When the reaction O(surface) + 2 HF(g) → 2 F(surface) + H2O(g) on fluorinated bixbyite In2O3(111), with 3.4 bridging F per nm², after replacing 3.4 O per nm² by 2 F each (1.78 nm² cell) is calculated with RPBE//r²SCAN+rVV10 (remark: not checked against measurements; a rebuilt layer, which a real surface needn't reach), the ΔEr averaged over coverage from 0 to this value is -0.78 eV and the average reaction energy from 2.3 per nm² to this coverage is -0.64 eV. When the gas-phase dissociative ionization e⁻ + EtSH → CH2SH + CH3⁺ + 2 e⁻ (parent molecule: ethanethiol) is calculated with ωB97M-V//ωB97X-D3(BJ) (remark: not checked against measurements), the thermodynamic threshold energy at 0 K is 13.28 eV. When the ligand transfer F* + SiCl(CH3)3 → Cl* + SiF(CH3)3, which hands Cl to the added Al atom (originally bonded to 5 F) on α-AlF3(01-12) + 1 AlF3 (1.92 nm² cell) is calculated with transition-state theory on r²SCAN+rVV10 (remark: this method missed its lab check on barriers; the barrier may be largely the molecule's release from another site), the log10 of the rate of passing over the activation barrier in s⁻¹ per available site, gas reactant at 1 Torr, 250 °C is -6.9, the log10 of the rate of passing over the activation barrier in s⁻¹ per available site, gas reactant at 1 Torr, 350 °C is -5.6, the log10 of the first-order rate constant in s⁻¹ for reaction of the adsorbed reactant at 150 °C is -9.1, the log10 of the first-order rate constant in s⁻¹ for reaction of the adsorbed reactant at 250 °C is -4.9 and the log10 of the first-order rate constant in s⁻¹ for reaction of the adsorbed reactant at 350 °C is -2.0. We ran rev-vdW-DF2//r²SCAN+rVV10 on the reaction O-H* + Si2Cl6 → O-Si(SiCl3)Cl2* + HCl (first ligand exchange; SiCl3 = trichlorosilyl) on OH-terminated amorphous InGaZnO4 (6.9 OH/nm²) (1.16 nm² cell) (remark: r2SCAN+rVV10 missed its lab check on barriers; a barrierless path may exist; one patch of a glass that a learned potential made) and found that its TS energy vs. separated reactants is -0.81 eV and its reverse barrier from the adsorbed products is 0.32 eV. When PO adsorbed on Rh(111) is calculated with r²SCAN+rVV10//rev-vdW-DF2 (remark: the same calculation in rev-vdW-DF2 missed its lab check; the slab's lower magnetic state isn't used), the formation energy E_f with respect to gaseous H2O, PH3 and H2 is -2.43 eV. When Al(C2H5)Cl* → AlCl* + C2H5* on Al/Ni-terminated NiAl(110) is calculated with r²SCAN+rVV10//rev-vdW-DF2 (remark: the same calculation in rev-vdW-DF2 missed its lab check), the forward barrier Ea,fwd, referenced to the adsorbed reactant is 0.66 eV. We ran HSE06 on r²SCAN geometries on an O atom (bonded to 3 In and 1 Zn; 1.64 Å from the defect) at interstitial H (charge -1; as a hydroxyl; nearest metals In at 2.5 Å, In at 2.6 Å, Zn at 2.6 Å, Zn at 2.7 Å and In at 2.9 Å) in In-Ga-Zn oxide (amorphous, 5:1:6 metal atomic ratio) (remark: such values missed their lab check; a learned potential made the glass; it may ionize in a larger cell; metals trap two of the electrons, and in HSE06 such forms are almost never as stable as charge +1; includes a lasting rearrangement of the glass) and found that its ¹⁷O quadrupole coupling constant (C_Q) is -1.48 MHz. When electron-impact ion-pair formation from gas-phase WClBr giving WCl⁺ and Br⁻ is calculated with ωB97M-V//ωB97X-D3(BJ) (remark: not checked against measurements; a ground state's spin is unsure), the thermodynamic threshold energy at 0 K is 8.53 eV. When the gas-phase abstraction Ru(Me-amd)2(CO)2 + H → Ru(CH3NC(CH3)NCH2)(Me-amd)(CO)2 + H2 (Me-amd: N,N'-dimethylacetamidinate) is calculated with transition-state theory with Eckart tunneling on PW6B95-D3(BJ)//ωB97X-D3(BJ) (remark: not checked against measurements), the log₁₀ of the rate coefficient in cm³ molecule⁻¹ s⁻¹ at 100 °C in the high-pressure limit is -11.2, the log₁₀ of the rate coefficient in cm³ molecule⁻¹ s⁻¹ at 200 °C in the high-pressure limit is -11.1, the log₁₀ of the rate coefficient in cm³ molecule⁻¹ s⁻¹ at 300 °C in the high-pressure limit is -11.1 and the log₁₀ of the rate coefficient in cm³ molecule⁻¹ s⁻¹ at 400 °C in the high-pressure limit is -11.0. When Si-site P in sinoite (Si2N2O) (charge +1, atom: Si with 1 O at 1.69 Å and 3 N at 1.71 to 1.72 Å, 3.2 Å from the defect) is calculated with r²SCAN, the QTAIM atomic charge of Si in the ground state is 3.12 e and the Δq_Bader(Si) relative to the pristine bulk is -0.01 e. We ran ωB97M-V//ωB97X-D3(BJ) on the gas-phase dissociation FeCl(CO)⁻ → Fe(CO)⁻ + Cl (remark: not checked against measurements; spin-contaminated) and found that its E_diss at 0 K is 5.43 eV. We ran r²SCAN+rVV10 on wz-GaN with a cation-site Gd concentration of 16.7% ((0001) film at +1% biaxial strain, one quasi-random Ga40Gd8N48 cell) and found that its average Bader charge of Ga is 1.63 e, its average Bader charge of Gd is 1.91 e and its average Bader charge of N is -1.68 e.